Calculated properties

Within hybrid DFT (HSE06), a slab cut parallel to the (001) plane of Mg2Pd2Ga3 (film thickness ~12 Å, plane indexed on the ordered lattice, Al replacing the outermost Ga atoms) is found to have a density of states within about 0.2 eV of the Fermi energy of 0.275 states/eV per atom.
Within DFT (PBEsol), the (10-10) facet of Mg4IrRh3 in No. 166 (5.0 Å slab) is found to have a density of states within about 0.2 eV of the Fermi energy of 1.061 states/eV per atom.
The (0001) facet of Ta2Mo3 in No. 166 (13.9 Å slab) was studied in DFT (r2SCAN), where its density of states within about 0.2 eV of the Fermi energy equals 0.730 states/eV per atom.
The (010) facet of V4Pd in No. 69 (8.5 Å slab) was studied in DFT (PBEsol), where its density of states within about 0.2 eV of the Fermi energy equals 1.140 states/eV per atom.
The (11-20) facet of BaIr in No. 194 (10.9 Å slab) was studied in vdW-DF3-opt2, where its density of states within about 0.2 eV of the Fermi energy equals 1.231 states/eV per atom.
Within HSEsol, the (0001) facet of Au2CuZn4 in No. 166 (20.4 Å slab) is found to have a density of states within about 0.2 eV of the Fermi energy of 0.223 states/eV per atom.
Within MS1, a (100) film of ScHfSn (about 8 Å thick ({110} on the underlying tetragonal axes)) is found to have a density of states within about 0.2 eV of the Fermi energy of 0.944 states/eV per atom.
The (10-10) facet of MgAl2B6 in No. 191 (18.2 Å slab) was studied in DFT (r2SCAN), where its density of states within about 0.2 eV of the Fermi energy equals 0.130 states/eV per atom.
A (001) film of WCr (about 12 Å thick, with V for the outermost W) was studied in DFT (PBEsol) (remark: doubtful), where its density of states within about 0.2 eV of the Fermi energy equals 0.966 states/eV per atom, its spin polarization near EF equals 27.30 % and its maximum site-projected spin moment equals 1.276 Bohr magnetons.
Within r²SCAN+D3(BJ)-ATM+SOC, the (001) facet of AgAl in No. 11 (19.9 Å slab) is found to have a density of states within about 0.2 eV of the Fermi energy of 0.242 states/eV per atom.
Within DFT (r2SCAN), the (11-20) facet of BaSrPdAl in No. 160 (11.0 Å slab) is found to have a density of states within about 0.2 eV of the Fermi energy of 0.910 states/eV per atom.
Within r²SCAN+rVV10, Ni5Si in No. 189 is found to have a density of states within about 0.2 eV of the Fermi energy of 1.205 states/eV per atom.
Within DFT (PBEsol), the (10-10) facet of Sc6PtTe2 in No. 189 (6.7 Å slab) is found to have a density of states within about 0.2 eV of the Fermi energy of 1.440 states/eV per atom.
Within hybrid DFT (HSE06), the (010) facet of La3GeS2 in No. 71 (8.9 Å slab) is found to have a density of states within about 0.2 eV of the Fermi energy of 0.291 states/eV per atom.
Within rev-vdW-DF2, germanium monosulfide in No. 186 is found to have a density of states within about 0.2 eV of the Fermi energy of 0.072 states/eV per atom.
The (100) facet of CoNiSi4 in No. 59 (3.8 Å slab) was studied in DFT (PBEsol), where its density of states within about 0.2 eV of the Fermi energy equals 0.439 states/eV per atom.
The (11-20) surface of FeCo3Pd2 in P3m1 (3.9 Å film) was studied in HSEsol, where its density of states within about 0.2 eV of the Fermi energy equals 0.211 states/eV per atom and its maximum site-projected spin moment equals 3.336 Bohr magnetons.
A sheet of Ti2VSe6 in C2/m (2 layers) was studied in optB88-vdW, where its density of states within about 0.2 eV of the Fermi energy equals 0.502 states/eV per atom, its spin polarization near EF equals 73.01 % and its maximum site-projected spin moment equals 1.210 Bohr magnetons.
A two-dimensional crystal of Zr2TiSnTe8 in No. 10 (N = 2 layers) was studied in DFT (r2SCAN), where its density of states within about 0.2 eV of the Fermi energy equals 0.261 states/eV per atom.
Within DFT (LDA), the (11-20) facet of BaRhCu2 in No. 160 (4.3 Å slab) is found to have a density of states within about 0.2 eV of the Fermi energy of 0.589 states/eV per atom.
Within r²SCAN+SOC, the (10-10) facet of HP-LaPdSn (19.7 Å slab) is found to have a density of states within about 0.2 eV of the Fermi energy of 0.427 states/eV per atom.
Within DFT (LDA), the (11-20) facet of Nb3VGa2C2 in No. 156 (7.7 Å slab) is found to have a density of states within about 0.2 eV of the Fermi energy of 0.723 states/eV per atom.
The (110) facet of IrRhZnSi in No. 216 (10.4 Å slab) was studied in DFT (PBEsol), where its density of states within about 0.2 eV of the Fermi energy equals 0.382 states/eV per atom.
Within HSE12s, a slab cut parallel to the (110) plane of TmTl (thickness ≈ 11 Å, Hg substituted for the outermost Tl) is found to have a density of states within about 0.2 eV of the Fermi energy of 0.566 states/eV per atom, a spin polarization near EF of 8.97 % and a maximum site-projected spin moment of 2.165 Bohr magnetons.